Simulation summary

| Formula | Symmetry | System | Theory | Calculated gap between filled and empty levels [eV] |
|---|---|---|---|---|
| CoSe | - | Te substituting for Se in a sheet, 1 in 18 | SOGGA | 0.000 |
| As | P-3m1 | neutral As vacancy, 36-atom cell | HSE06+D3(BJ) | 0.000 |